DFT results

| formula | space group | system | functional | remark | result |
|---|---|---|---|---|---|
| V2N | P-31m | added Ti atom, having taken the site of one V, which it pushed off | DFT (r2SCAN) | - | Bader charge of Ti 1.32 e; magnetic moment of Ti 0 μB; relaxation volume 15.6 Å³; shortest Ti-N distance 2.02 Å |
| pristine (001) facet of C54-type TiSi$_2$ | - | surface Ti atom (bonded to 8 Si, and to Cl of the adsorbate; 0.1 Å above the adsorbate-free surface's top heavy atom; one of 2 alike) beside reacted SnCl4 (split into Cl2Sn (on Si and Ti) and 2 × Cl (on Ti)), θ = 0.64 nm⁻² | r²SCAN on r²SCAN+rVV10 geometries | the thin slab distorts; the surface is metastable, as it has a lower form; other products may be lower | Bader charge of Ti (ground state) 1.39 e; Bader charge of Ti (with the core hole, counting its charge) 0.99 e |
| hydroxylated anatase TiO2(001), with 4.7 terminal OH per nm² | - | surface Ti atom (bonded to 5 O, and to N of the adsorbate; 1.6 Å below the adsorbate-free surface's top heavy atom) beside intact adsorbed aniline, coverage 0.78 per nm² | r²SCAN on r²SCAN+rVV10 geometries | the real surface's full reconstruction is left out | Bader charge of Ti (ground state) 2.31 e |
| molybdenum phosphide (MoP) | P$\bar{6}$m2, No. 187 | Ti interstitial | DFT (r2SCAN) | - | Bader charge of Ti 1.13 e; magnetic moment of Ti 0 μB; relaxation volume 17.1 Å³; shortest Ti-P distance 2.32 Å; shortest Ti-Mo distance 2.44 Å |
| bare TiN(100) | - | surface Ti atom (bonded to 5 N, and to Cl of the adsorbate; 0.1 Å below the adsorbate-free surface's top heavy atom; one of 2 alike) beside intact adsorbed AlMeCl2, coverage 0.86 per nm² | r²SCAN on r²SCAN+rVV10 geometries | - | Bader charge of Ti (ground state) 1.82 e; Bader charge of Ti (with the core hole, counting its charge) 1.44 e |
| clean Mo(110) surface | - | Ti atom (in C4H12N2Ti; bonded to 2 N, and to 2 Mo of the surface) of the adsorbed product of the step Ti(NMe2)3* → Ti(NMe2)2* + NMe2* (earlier: Ti(NMe2)4 dissociates at its bond to NMe2), θ = 0.89 nm⁻² | r²SCAN on r²SCAN+rVV10 geometries | the product may have lower forms | Bader charge of Ti (ground state) 1.42 e; Bader charge of Ti (with the core hole, counting its charge) 1.03 e; local spin moment of Ti (ground state) 0.00 μB; local spin moment of Ti (with the core hole) 1.98 μB; adsorbate's gain of Bader electrons with the core hole (which overstates the charge transfer) 1.28 |